First-principles data

| crystal | system | functional | remark | result |
|---|---|---|---|---|
| near-interface V_Si at SiO2/4H-SiC(1-100) | 3.7 Å into the 4H-SiC from interface 1, at a site bonded to 4 C | TASK | one site in one model; the defect moves or rebonds away from this site; the same calculation in HSE06 missed its lab check | effective correlation energy U (charge +1) 0.85 eV; effective correlation energy U (charge 0) -0.96 eV; effective correlation energy U (charge -1) 0.99 eV |
| interstitial hydrogen near the interface between Si3N4 and Si(001) | 1.5 Å into the amorphous Si3N4 from interface 2, bonded to 1 N at charge +1, bonded to 1 Si at charge -1 | r2SCAN | one site in one model; the H stays a proton, with its electrons on the stack's own atoms; its depth differs with its charge; the same calculation in HSE06 missed its lab check | effective correlation energy U (charge 0) -1.14 eV |
| W on Hf's site near the interface of monoclinic HfO2(001) on amorphous SiO2 | 1.1 Å into the monoclinic HfO2 from interface 2, at a site bonded to 7 O | HISS | one site in one model; the same calculation in HSE06 missed its lab check | effective correlation energy U (charge +1) 0.80 eV; effective correlation energy U (charge 0) 1.54 eV |
| extra O atom at an interstitial site near the amorphous HfO2/amorphous In2O3 interface | 0.3 Å into the amorphous HfO2 from interface 2, bonded to 1 Hf + 2 O at charge +2, bonded to 3 Hf at charge -2 | TASK | one site in one model; includes a wider rearrangement of the stack; not converged with the cell's size; its depth differs with its charge; the same calculation in HSE06 missed its lab check | effective correlation energy U (charge -1) -0.46 eV |
| a Ga vacancy near the interface of SiO2 on GaN(1-100) | 1.5 Å into the GaN from interface 2, at a site bonded to 4 N | HSE06 | one site in one model; the defect moves or rebonds away from this site; this method missed its lab check | effective correlation energy U (charge +3) 1.24 eV; effective correlation energy U (charge +2) -0.16 eV; effective correlation energy U (charge +1) 0.24 eV; effective correlation energy U (charge 0) 0.42 eV |
| interstitial O near the amorphous-SiO2-on-amorphous-InGaZnO4 interface (model 2) | 5.2 Å into the amorphous InGaZnO4 from interface 2, bonded to 1 O at charge +2, bonded to 1 Si + 2 Zn at charge -2 | r2SCAN | one site in one model; the defect moves or rebonds away from this site; its depth differs with its charge; the same calculation in HSE06 missed its lab check | effective correlation energy U (charge +1) 0.36 eV; effective correlation energy U (charge 0) 0.56 eV; effective correlation energy U (charge -1) -0.17 eV |
| indium vacancy near the interface between Al2O3 and As-terminated In0.5Ga0.5As(001) | 2.3 Å into the In0.5Ga0.5As from interface 2, the lower As-terminated (001) face of In0.5Ga0.5As against Al2O3, at a site bonded to 4 As | TASK | one site in one model; the defect moves or rebonds away from this site; includes a wider rearrangement of the stack; the same calculation in HSE06 missed its lab check | effective correlation energy U (charge -1) -0.65 eV; effective correlation energy U (charge -2) 1.02 eV |
| Zn_Hf defect near the interface between amorphous HfO2 and the amorphous InGaZn4O7 beneath it | 2.5 Å into the amorphous HfO2 from interface 1, at a site bonded to 7 O | HSE06 | one site in one model; this method missed its lab check | effective correlation energy U (charge 0) 0.68 eV; effective correlation energy U (charge -1) -0.40 eV |
| Ga_Si near the SiO2/Al0.25Ga0.75N polar-face interfaces | 1.8 Å into the amorphous SiO2 from interface 1, the metal face, (0001), of Al0.25Ga0.75N against SiO2, at a site bonded to 4 O | HSE06 | one site in one model; involves a charge at which the stack's own anions bond to each other; this method missed its lab check | effective correlation energy U (charge 0) 0.25 eV |
| missing In atom near the HfO2/InAs(001) interface, In-terminated on the InAs side | 1.0 Å into the InAs from interface 2, the lower cation-terminated (001) face of InAs against HfO2, at a site bonded to 2 As + 2 O | TASK | one site in one model; the defect moves or rebonds away from this site; includes a wider rearrangement of the stack; the same calculation in HSE06 missed its lab check | effective correlation energy U (charge -1) 0.62 eV; effective correlation energy U (charge -2) -0.71 eV |
| interstitial O near the interface of orthorhombic Hf0.5Zr0.5O2(100) on amorphous SiO2 | 0.8 Å into the amorphous SiO2 from interface 2, bonded to 1 O + 1 Si at charge +2, bonded to 1 Hf + 2 Si at charge -2 | HISS | one site in one model; not converged with the cell's size; the same calculation in HSE06 missed its lab check | effective correlation energy U (charge -1) -1.20 eV |
| interstitial O near the interface of amorphous Al2O3 on amorphous InGaZnO4 | 3.0 Å into the amorphous InGaZnO4 from interface 2, bonded to 1 In + 1 O + 1 Zn at charge 0, bonded to 1 Al + 2 In + 1 Zn at charge -2 | TASK | one site in one model; includes a wider rearrangement of the stack; not converged with the cell's size; its depth differs with its charge; the same calculation in HSE06 missed its lab check | effective correlation energy U (charge -1) 0.12 eV |
| interstitial hydrogen near the interface between GeO2 and Ge(001) | 0.1 Å into the Ge from interface 2, bonded to 1 O at charge +1, bonded to 1 O at charge -1 | HISS | one site in one model; the H stays a proton, with its electrons on the stack's own atoms; the same calculation in HSE06 missed its lab check | effective correlation energy U (charge 0) -0.71 eV |
| Ge_Ga defect near the interface between amorphous Al2O3 and the amorphous InGa3Zn2O8 beneath it | 0.6 Å into the amorphous InGa3Zn2O8 from interface 1, at a site bonded to 4 O | TASK | one site in one model; the same calculation in HSE06 missed its lab check | effective correlation energy U (charge 0) -1.27 eV |
| extra O atom at an interstitial site near the amorphous HfO2/amorphous Al2O3 interface | 3.2 Å into the amorphous HfO2 from interface 2, bonded to 1 Al + 1 Hf + 1 O at charge +2, bonded to 1 Al + 2 Hf at charge -2 | r2SCAN | one site in one model; its depth differs with its charge; the same calculation in HSE06 missed its lab check | effective correlation energy U (charge -1) -0.70 eV |
| Ge on Si's site near the interface of HfO2/SiO2 on Si(001) | 0.7 Å into the amorphous SiO2 from interface 2, the first interface of SiO2 with HfO2, at a site bonded to 4 O | HISS | one site in one model; includes a wider rearrangement of the stack; not converged with the cell's size; the same calculation in HSE06 missed its lab check | effective correlation energy U (charge -1) -1.26 eV |